compound, system, functional, remark, calculated mean energy of the second-lowest minority-spin In p level in the gap (above the valence band edge) [eV], calculated bottom of the second-lowest minority-spin In p level in the gap (above the valence band edge) [eV], calculated top of the second-lowest minority-spin In p level in the gap (above the valence band edge) [eV], filling of the second-lowest minority-spin In p level in the gap [%], share on In of the second-lowest minority-spin In p level in the gap [%]
"In-doped 4H-SiC (P6₃mc, 0.781% of C sites substituted, 3.8×10²⁰ cm⁻³)", "periodic array of neutral dopants, site beside 4 Si (hexagonal), at the undoped r2SCAN lattice, site symmetry 3m, no spin-orbit coupling", LAK on r²SCAN geometries, "not checked against measurements; another form is close in energy, and other methods may prefer it", 1.79, 1.60, 2.00, 51, 32